Simulation summary

Within r²SCAN+rVV10, Ca/W co-doped tetragonal HfO2 (P42/nmc) with 6.25% Ca and 6.25% W on the cation sites (stress-free, Hf28Ca2W2O64 SQS supercell, one configuration) (remark: the tetragonal cell is distorted, and is tetragonal only on average) is found to have an effective coordination number of Ca of 7.4, a mean bond length of Ca of 2.350 Å, an effective coordination number of Hf of 6.5, a mean bond length of Hf of 2.126 Å, an effective coordination number of W of 5.1 and a mean bond length of W of 1.875 Å.
Ca-substituted polar orthorhombic HfO2 with Ca on 6.25% of cation sites and 3.12% of the O sites vacant to compensate it (epitaxially strained to the (001) plane of the polar phase at -2% biaxial strain, in its own lowest-energy orientation, single Hf30Ca2O62 SQS) was studied in r²SCAN+rVV10, where its effective coordination number of Ca equals 5.8, its mean bond length of Ca equals 2.302 Å, its effective coordination number of Hf equals 6.6, its mean bond length of Hf equals 2.121 Å, its effective coordination number of O equals 3.4 and its mean bond length of O equals 2.125 Å.
a superlattice of alternating (111) layers of rock-salt MgO and CaO (layers alternately 3 and 1 cation planes thick, unstressed cell, SG R-3m) was studied in r²SCAN+rVV10 (remark: not checked against measurements), where its effective coordination number of Ca equals 6, its largest displacement of Ca from its ideal site equals 0.00 Å and its largest displacement of O from its ideal site equals 0.20 Å.